Compound & System & Theory & Remark & Result \\
\hline
AlMe3 adsorbed on hydroxylated monoclinic HfO2(-111), with 2.3 terminal OH and 2.3 bridging OH per nm² & coverage 0.76 per nm², intact & rev-vdW-DF2//r2SCAN+rVV10 & not checked against measurements & adsorption energy referenced to half a gas-phase Al2Me6 dimer -1.21 eV \\
elementary step CH$_{3}$C(CH)CH$_{3}$* → CH$_{3}$C(CH)CH$_{2}$* + H* on Si-terminated MoSi$_{2}$(10$\bar{1}$1) (hexagonal phase) & - & rev-vdW-DF2 & not checked against measurements & surface reaction energy ΔE, each adsorbate in its own cell -0.33 eV \\
amorphous In-Ga-Zn oxide (In:Ga:Zn = 1:2:1) & O atom (of those within 4 Å) whose 1s level changes most at an O vacancy (charge 0) & HSE06 ΔSCF on r2SCAN geometries & not checked against measurements; a learned potential made the glass; some sites include a lasting rearrangement of the glass & mean shift in O 1s core-electron binding energy (ΔCEBE) across 16 sites, measured from the oxygen average in the defect-free film -0.25 eV; lowest of 16 site-resolved oxygen 1s binding-energy shifts, with the oxygen mean in the defect-free film taken as zero -1.20 eV; E$_{b}$(O 1s, highest of 16 sites) − E$_{b}$(O 1s, defect-free film mean) 0.67 eV; 1-standard-deviation spread of the O 1s XPS chemical shift over 16 sites 0.63 eV; average O 1s binding energy of the 4 sites bonded to 2 Ga and 1 Zn minus the average for O in the defect-free film 0.10 eV; average O 1s chemical shift for oxygen bonded to 1 In, 1 Ga and 1 Zn (4 sites, relative to the mean oxygen binding energy in the defect-free film) -0.87 eV \\
F-43m InAs host with boron incorporated at 3.12% of the indium lattice positions (5.6×10²⁰ cm⁻³) & periodic array of neutral dopants, at the undoped r2SCAN+rVV10 lattice, no spin-orbit coupling & LAK on r2SCAN geometries & not checked against measurements & host-core-aligned shift of the valence band maximum (VBM) with doping 0.001 eV; spectral weight retained by the valence band edge 96 %; B-projected weight of the valence-band edge 0.3 %; doping-induced conduction band edge shift (aligned at the host cores) -0.143 eV; spectral weight retained by the conduction band edge 92 %; B-projected weight of the conduction-band edge 2.5 % \\
nonpolar o-phase (Pbcn) ZrO$_{2}$ (011) film with 5 layers of metal ions and vacuum on both sides & indexed on a 5.0 × 5.6 × 5.2 Å cell, bare & r2SCAN on r2SCAN+rVV10 geometries & not checked against measurements & E(parent bulk) − E(monoclinic P21/c bulk) 125.9 meV per cation \\
amorphous indium gallium zinc oxide with an atomic ratio of In:Ga:Zn = 3:1:2 & O atom (bonded to 4 In; 3.11 Å from the defect) at an O vacancy holding one H (charge +1; as H on metal; the missing O was bonded to 3 In and 1 Zn; nearest metals Zn at 2.0 Å, In at 2.2 Å, In at 2.5 Å, In at 2.5 Å and In at 3.6 Å) & r2SCAN & not checked against measurements; a learned potential made the glass; without the cell's charged background, about 0.2 eV higher per unit of positive charge; with the core hole its sign may differ & initial-state O 1s core-level shift (CLS) from the mean O binding energy in the defect-free film 0.08 eV; initial-state O 1s core-level binding energy shift relative to the same atom in the defect-free structure 0.06 eV \\
CoCp2 adsorbed on a free monolayer of MoS2 & coverage 0.72 per nm², intact & rev-vdW-DF2//r2SCAN+rVV10 & not checked against measurements; the gap nearly closes, so it's sensitive to the cell and method & adsorption energy (negative if bound) -0.74 eV \\
gas-phase dissociative ionization e⁻ + ZnEt(iBu) → ZnEt⁺ + iBu + 2 e⁻ & - & r2SCAN-D4//ωB97X-D3(BJ) & not checked against measurements & 0 K thermochemical threshold energy 9.79 eV \\